Computed values

* orthorhombic SrB₄O₇ (strontium tetraborate) [Pmn2₁, no. 31], fluorine at the oxygen position (site 3 of 4), 1 in 28: PBEsol (remark: doubtful: the cell isn't fully relaxed) cell spin magnetic moment 1 Bohr magnetons, maximum site-projected spin moment 0.207 Bohr magnetons